DFT results

crystal & symmetry & system & theory & remark & result \\
\hline
vapor-phase conversion of Co(CH$_2$CHCH$_2$)(CO)$_2$ into CoH(CH$_2$CHCH$_2$)(OH)(CO)$_2$ via H$_2$O oxidative addition & - & - & transition-state theory with Eckart tunneling on PBE0-D3(BJ)//ωB97X-D3(BJ) & the same calculation in ωB97M-V missed its lab check on rates; may be far slower at low pressure & log10 of the high-pressure-limit rate constant (cm³ molecule⁻¹ s⁻¹) at 100 °C -35.6; log10 of the high-pressure-limit rate constant (cm³ molecule⁻¹ s⁻¹) at 200 °C -30.9; log10 of the high-pressure-limit rate constant (cm³ molecule⁻¹ s⁻¹) at 300 °C -27.8; log10 of the high-pressure-limit rate constant (cm³ molecule⁻¹ s⁻¹) at 400 °C -25.6 \\
gaseous InI2 & - & name: indium diiodide & ωB97M-V//ωB97X-D3(BJ) & - & cation relaxation energy (E$_{relaxed}$ − E$_{neutral}$ geometry) -0.81 eV; change in anion energy upon geometry optimization from the neutral structure -0.69 eV \\
the aqueous oxidation of the Si-Si bond of Si(SiH3)2(OH)-SiH3 (a cluster model of silicon) by H2O2 & - & 3 further explicit waters, etchant at 1 mol/L, multistep oxidation & ωB97M-V/C-PCM//B3LYP-D4 & this method missed its lab check; in ωB97M-V/SMD it lies below a neighboring minimum, so is no barrier from that side & free energy of TS1 (Si–O formation with H transfer) relative to the isolated reactants at 25 °C 81.4 kJ/mol \\
pristine Ru(0001) & - & reaction Ru(dmbd)(CO)3 → C9H9O3Ru* + H* (by C-H scission; Ru(dmbd)(CO)3 = tricarbonyl(2,3-dimethylbutadiene)ruthenium) at a full inhibitor layer of 3-hexyne (bound by hexyne → C6H9* + ½ H2; 3.2 per nm²), less one molecule per cell,, lateral cell area: 1.57 nm² & optB88-vdW//r2SCAN+rVV10 & not checked against measurements & apparent barrier (transition state vs. separated reactants) 0.85 eV; activation barrier from the adsorbed state 1.52 eV; change in transition-state energy due to the inhibitor (inhibited − uninhibited, most favorable site on each) 3.72 eV \\
sapphire (Al$_2$O$_3$) & - & carbon-oxygen pair (C$_\text{Al}$–O$_\text{i}$), charge -3, C1 symmetry, local vibrational mode: the highest of 3, shared by the defect's O and C & HSE06 at r2SCAN's lattice & its lab check passed, but had no case like this & harmonic wavenumber 1697 1/cm \\
gaseous SnOCl & - & name: chlorooxotin & binary-encounter-Bethe (BEB) theory on Hartree-Fock orbitals with an ωB97M-V threshold & not checked against measurements & k$_{iz}$ (Maxwellian, T$_e$ = 2 eV) 1.8e-16 m³/s; k$_{iz}$ (Maxwellian, T$_e$ = 3 eV) 1.6e-15 m³/s; k$_{iz}$ (Maxwellian, T$_e$ = 5 eV) 1.1e-14 m³/s; k$_{iz}$ (Maxwellian, T$_e$ = 10 eV) 5.8e-14 m³/s \\
CH$_2$-bridged OSG (SiCOH) with CH$_2$ at 25% of the bridging sites (modeled as Si$_{32}$C$_{16}$O$_{48}$H$_{32}$) & - & one Cl2 molecule, at the bottleneck of one simulation cell, in a ring of 8 Si, 1 C and 7 O atoms, centered 1.45 Å from the nearest atom of the unperturbed glass, shortest contact Cl–H 2.40 Å & rev-vdW-DF2 on r2SCAN+rVV10 geometries & not checked against measurements; the glass is a bond-switching model; for the intact gas, which may also react with the glass & activation energy of permeability (peak of the lowest-barrier path across the glass, gas-phase reference) 0.85 eV; energy barrier for diffusion along the easiest path through the glass (highest point minus lowest-energy site) 1.41 eV \\
surface Si vacancy on Si-terminated RhSi(011) (MnP structure) & - & unreconstructed surface, lowest-energy termination & RPBE & not checked against measurements & effective formation energy (stoichiometric bulk reference, 300 °C) 1.16 eV \\
Ni(CH3CH(CH3)NC(CH2)NCH(CH3)CH3) adsorbed on Ni/Si-terminated NiSi(111) & - & - & rev-vdW-DF2 & - & Bader net charge Q$_{ads}$ -1.45 e; ΔWF on adsorption, 1.54 nm² per adsorbate -0.75 eV; highest-frequency harmonic mode of the adsorbate 3064 1/cm \\
gas-phase dissociative ionization e⁻ + HfCp2Br → HfCp2 + Br⁺ + 2 e⁻ & - & - & B2GP-PLYP-D3(BJ)//ωB97X-D3(BJ) & not checked against measurements; a ground state's spin is unsure & thermodynamic threshold (T = 0 K) 16.58 eV \\
bare C54-TiSi$_2$(001) slab & - & reaction Hf(NMe2)4 → Hf(NMe2)3* + NMe2* (Hf(NMe2)4 = tetrakis(dimethylamido)hafnium) at a full inhibitor layer of (dimethylamino)trimethylsilane (bound by SiMe3(NMe2) → SiC3H9* + C2H6N*; 1.3 per nm²), less one molecule per cell,, lateral cell area: 1.57 nm² & r2SCAN+rVV10 & the slab has a lower form & net Bader charge of the reacting Si atom at the TS -0.91 e; net Bader charge of the reacting Hf atom at the TS 2.10 e; net Bader charge of the reacting N atom at the TS -1.22 e \\
cubic MgO & Fm$\bar{3}$m, no. 225 & interstitial manganese atom & HSE06 & a lower state may be missing; this method missed its lab check & lowest thermodynamically stable charge state 0.00 e \\
Hf5Sn3 & P63/mcm & r2SCAN structure & HSE06 & - & ρ₀λ product along a (constant mean free path approximation) 35.7 ×10⁻¹⁶ Ω m²; c-axis ρ₀λ figure of merit in the constant-mean-free-path approximation 19.4 ×10⁻¹⁶ Ω m²; ρ·λ (constant-MFP model, with ρ taken as 3/Tr σ) 27.9 ×10⁻¹⁶ Ω m² \\
the gas-phase oxidative addition Ru(dmbd)(CO)2 + HCl → RuH(dmbd)Cl(CO)2 & - & dmbd: 2,3-dimethylbutadiene & transition-state theory with Eckart tunneling on ωB97M-V//ωB97X-D3(BJ) & this method missed its lab check on rates; part of the path wasn't followed, so the barrier may be higher; one step's saddle wasn't found in DFT; overstated, as the saddle lies below the reactants; may be far slower at low pressure & log10 of the per-collision reaction probability at 100 °C in the high-pressure limit -0.7; log10 of the per-collision reaction probability at 200 °C in the high-pressure limit -1.4; log10 of the per-collision reaction probability at 300 °C in the high-pressure limit -1.9; log10 of the per-collision reaction probability at 400 °C in the high-pressure limit -2.2 \\
wurtzite GaN & - & ruthenium-on-gallium substitution, spin state with total moment 1 μB for defect charge 0 and 2 μB for defect charge -1, metastable form of the defect at charge -1 & DD-r2SCAN & a lower electronic state was found & ΔQ (0/-1) 1.95 amu^½ Å; largest atom displacement on changing charge state, 0/-1 0.18 angstrom \\
gas-phase dissociative ionization e⁻ + SiH2(thf) → SiH2 + THF⁺ + 2 e⁻ & - & thf: tetrahydrofuran & CCSD(T)//ωB97X-D3(BJ) & not checked against measurements & thermodynamic threshold (T = 0 K) 10.33 eV \\
molecular O$_2$ at an interstitial site in a-InGaZnO$_4$ & - & adjacent to a void, where the charge 0 state is a triplet O$_2$ molecule with no metal bound to either O, Fermi energy at the conduction band edge, relative to gaseous O$_2$ & HSE06 & a learned potential made the glass; not checked against measurements, and a related check on crystals missed; without dispersion; one site in one model & energy of formation for charge state -1 0.22 eV; energy of formation for charge state -2 -0.03 eV \\
Zn and Ge co-doped wurtzite GaN (8.33% and 8.33% of cation sites, respectively) & - & zero pressure, one Ga$_{40}$Zn$_4$Ge$_4$N$_{48}$ SQS, single-domain state & r2SCAN+rVV10 & not checked against measurements & elastic stiffness constant C$_{11}$ 354 GPa; elastic stiffness constant C$_{12}$ 134 GPa; elastic stiffness constant C$_{13}$ 98 GPa; elastic stiffness constant C$_{33}$ 388 GPa; elastic stiffness constant C$_{44}$ 93 GPa \\
rutile TiO2 & - & (110) film at -3% biaxial strain, space group Imma, the ideal rutile cell's axes a ≤ b, single domain at 0 K and fixed strain & PBEsol & the same calculation in r2SCAN+rVV10 missed its lab check; functionals give different space groups; undoped rutile TiO2 comes out much too soft & mean zero-frequency dielectric permittivity ε(0) 75.3; zero-frequency dielectric constant for E ⊥ film plane 65.1; a-axis static dielectric constant 55.3; static dielectric constant along b 55.3; static ε$_r$ along c 115 \\
the gas-phase reaction SiH3Cl → SiH2Cl + H & - & - & ωB97M(2)//PBE0-D3(BJ) & - & BDE at 298 K 386.3 kJ/mol \\
(101) surface of α-cristobalite SiO$_2$ at a coverage of 4.9 OCH$_3$ nm⁻² & - & reaction OMe* + BuSH → SBu* + MeOH (BuSH = butanethiol), cell footprint 1.63 nm², gas pressure set to 10 Pa & transition-state theory on rev-vdW-DF2//r2SCAN+rVV10 & this method missed its lab check on sticking probabilities & activation energy of the reaction from the adsorbed state, from the local Arrhenius slope at 250 °C 1.91 eV; log k (base 10, k in s⁻¹) for the surface reaction from the adsorbed state at 250 °C -7.2; log10 of the backward rate constant (s⁻¹) at 250 °C -2.8; log10 γ (γ = reaction probability per collision) at 250 °C -21.4 \\
pristine Cu(111) & - & tetrakis(dimethylamido)hafnium adsorbed on a full inhibitor layer of HCOOH (bound by HCOOH → CHO2* + ½ H2; 6.7 per nm²), less one molecule per cell,, cell footprint 1.48 nm², gas pressure set to 10 Pa & transition-state theory on r2SCAN+rVV10 & not checked against measurements; the inhibitors move aside, over an unknown barrier; with estimated vibrations & log10 of the equilibrium fractional coverage by the intact molecule at 250 °C, ignoring reactions -5.4 \\
gas-phase ion-pair formation e⁻ + SiMeI2 → SiI2⁻ + CH3⁺ + e⁻ & - & - & B2GP-PLYP-D3(BJ)//ωB97X-D3(BJ) & not checked against measurements & thermodynamic threshold (T = 0 K) 10.15 eV \\
gas-phase reaction Pd(acac)2 → Pd(acac) + acac & - & acac: acetylacetonato & PBE0-D3(BJ) & not checked against measurements & BDE at 298 K 334.6 kJ/mol; entropy change of the reaction at 298 K and 1 bar 237 J/(mol K) \\